compound	system	method	remark	thermochemical threshold at 0 K [eV]
gas-phase dissociative ionization e⁻ + n-C4H10 → nPr⁺ (rearranged) + CH3 + 2 e⁻	parent molecule: butane	PBE0-D3(BJ)//ωB97X-D3(BJ)	-	10.86
the gas-phase dissociative ionization e⁻ + Se(SMe)2 → Se(SMe) + SMe⁺ + 2 e⁻	-	PBE0-D3(BJ)//ωB97X-D3(BJ)	not checked against measurements	11.22
the gas-phase dissociative electron attachment e⁻ + InH2(OiPr) → InH(OiPr) + H⁻	-	CCSD(T)//ωB97X-D3(BJ)	not checked against measurements	2.23
gas-phase dissociative electron attachment e⁻ + Se(SiMe3)F → Se(SiMe3) + F⁻	-	r²SCAN-D4//ωB97X-D3(BJ)	not checked against measurements	0.02
the gas-phase dissociative ionization e⁻ + OsS → Os⁺ + S + 2 e⁻	-	ωB97M-V//ωB97X-D3(BJ)	not checked against measurements; includes a large, rough spin-orbit shift	12.40
the gas-phase ion-pair formation e⁻ + InH3(SMe2) → InH3⁻ + Me2S⁺ + e⁻	-	B2GP-PLYP-D3(BJ)//ωB97X-D3(BJ)	not checked against measurements	8.75
gas-phase dissociative ionization e⁻ + InBr3(py) → InBr2(py) + Br⁺ + 2 e⁻	py: pyridine	r²SCAN-D4//ωB97X-D3(BJ)	not checked against measurements	15.25
gas-phase DI process InH3(NH3) + e⁻ → NH3 + [InH3]⁺ (loosely bound adduct of its fragments) + 2 e⁻	-	r²SCAN-D4//ωB97X-D3(BJ)	not checked against measurements	10.25
F⁻ production by DEA to gas-phase GeOF2 with GeOF as the neutral fragment	-	ωB97M-V//ωB97X-D3(BJ)	not checked against measurements	1.09
gas-phase dissociative electron attachment e⁻ + CH2=CMeCOOMe → CH3C(CH2)CO2 + CH3⁻	parent molecule: methyl methacrylate	PBE0-D3(BJ)//ωB97X-D3(BJ)	not checked against measurements	3.59
e + GeCl3(NC4H8) → NC4H8 + GeCl3+ + 2e (dissociative ionization, gas phase)	ligand: pyrrolidino	B2GP-PLYP-D3(BJ)//ωB97X-D3(BJ)	not checked against measurements	11.62
electron-induced cleavage of a free TiCl(OH)3 molecule into neutral TiCl(OH)2, the OH⁺ fragment ion and 2 outgoing electrons	-	CCSD(T)//ωB97X-D3(BJ)	not checked against measurements; some of this molecule's thresholds have a large triples correction	17.46
electron-induced cleavage of a free Rh(CO)(NO) molecule into neutral Rh(CO), the NO⁺ fragment ion and 2 outgoing electrons	-	B2GP-PLYP-D3(BJ)//ωB97X-D3(BJ)	not checked against measurements	12.12
the gas-phase dissociative ionization e⁻ + Co(CO)(NO)(SMe2) → Co(CO)(NO)⁺ + Me2S + 2 e⁻	-	B2GP-PLYP-D3(BJ)//ωB97X-D3(BJ)	not checked against measurements	8.55
dissociative electron capture by gaseous AsO2 to give AsO⁻ and atomic oxygen	-	ωB97M-V//ωB97X-D3(BJ)	not checked against measurements	2.23
gas-phase dissociative ionization e⁻ + GeH2(NCMe) → GeH(NCMe) + H⁺ + 2 e⁻	NCMe: acetonitrile	B2GP-PLYP-D3(BJ)//ωB97X-D3(BJ)	not checked against measurements	16.43
gas-phase ion-pair formation e⁻ + Ir(acac)(C4H6) → Ir(acac)⁻ + 1,3-C4H6⁺ + e⁻	acac: acetylacetonato, ligand: butadiene	r²SCAN-D4//ωB97X-D3(BJ)	not checked against measurements; a ground state's spin is unsure	12.13
process e⁻ + Ir(PF3)3 → Ir(PF3)2⁻ + PF3 (DEA, gas phase)	-	PBE0-D3(BJ)//ωB97X-D3(BJ)	not checked against measurements	-0.70
gas-phase dissociative electron attachment e⁻ + OsCp → Os⁻ + Cp	-	ωB97M-V//ωB97X-D3(BJ)	not checked against measurements; a structure keeps a stray imaginary mode	2.30
gas-phase dissociative ionization e⁻ + In(Me-amd) → In + Me-amd⁺ (rearranged) + 2 e⁻	Me-amd: N,N'-dimethylacetamidinato	B2GP-PLYP-D3(BJ)//ωB97X-D3(BJ)	not checked against measurements	11.51
ionizing electron collision that splits a free FeH molecule to give H + Fe⁺ + 2e	-	PBE0-D3(BJ)//ωB97X-D3(BJ)	not checked against measurements; a ground state's spin is unsure	9.67
gas-phase dissociative electron attachment e⁻ + V(O)Me → VO + CH3⁻	-	CCSD(T)//ωB97X-D3(BJ)	not checked against measurements; some of this molecule's thresholds have a large triples correction	2.32
gas-phase dissociative electron attachment e⁻ + WCp(NO) → W(NO)⁻ + Cp	-	PBE0-D3(BJ)//ωB97X-D3(BJ)	not checked against measurements; a ground state's spin is unsure	2.65
F⁻ production by DEA to gas-phase OsF2 with OsF as the neutral fragment	-	r²SCAN-D4//ωB97X-D3(BJ)	not checked against measurements; includes a large, rough spin-orbit shift	1.97
the gas-phase ion-pair formation e⁻ + SnCl2(CO) → SnCl2⁻ + CO⁺ + e⁻	-	r²SCAN-D4//ωB97X-D3(BJ)	not checked against measurements	12.38
electron-induced cleavage of a free Sc(OH)3 molecule into neutral Sc(OH)2, the OH⁺ fragment ion and 2 outgoing electrons	-	r²SCAN-D4//ωB97X-D3(BJ)	not checked against measurements	18.32
process Nb(SiH3)Cl4(g) + e⁻ → Nb(SiH3)Cl3(g) + Cl⁺(g) + 2e⁻	-	PBE0-D3(BJ)//ωB97X-D3(BJ)	not checked against measurements	16.32
gas-phase dissociative ionization e⁻ + SiMe(OH)3 → Si(OH)3⁺ + CH3 + 2 e⁻	-	CCSD(T)//ωB97X-D3(BJ)	not checked against measurements	10.85
process POCl3(g) + e⁻ → POCl2(g) + Cl⁺(g) + 2e⁻	-	r²SCAN-D4//ωB97X-D3(BJ)	not checked against measurements	16.59
gas-phase ion-pair formation e⁻ + SnMe3 → SnMe2⁺ + CH3⁻ + e⁻	-	ωB97M-V//ωB97X-D3(BJ)	not checked against measurements	9.27
gas-phase dissociative ionization e⁻ + Mo(allyl)(CO) → Mo(CO)⁺ + allyl + 2 e⁻	-	r²SCAN-D4//ωB97X-D3(BJ)	not checked against measurements; a ground state's spin is unsure	9.42
the gas-phase dissociative ionization e⁻ + WO2(NMe2)2 → WO2(NMe2) + NMe2⁺ + 2 e⁻	-	B2GP-PLYP-D3(BJ)//ωB97X-D3(BJ)	not checked against measurements; a ground state's spin is unsure; the ion is taken intact, though it has a lower isomer	12.81